Simulation summary

gas-phase reaction SeF2 → SeF + F by PBE0-D3(BJ) => Se-F distance to the leaving ligand in the reactant 1.730 Å, total Wiberg-Mayer bond order to the leaving ligand 0.78, relaxed force constant of the bond that breaks 444 N/m, Bader charge on the leaving ligand in the reactant -0.60 e, electronic dissociation energy to unrelaxed fragments 356 kJ/mol
the gas-phase reaction SeFCl → SeCl + F by PBE0-D3(BJ) => Se-F distance to the leaving ligand in the reactant 1.743 Å, total Wiberg-Mayer bond order to the leaving ligand 0.75, relaxed force constant of the bond that breaks 414 N/m, Bader charge on the leaving ligand in the reactant -0.60 e, electronic dissociation energy to unrelaxed fragments 334 kJ/mol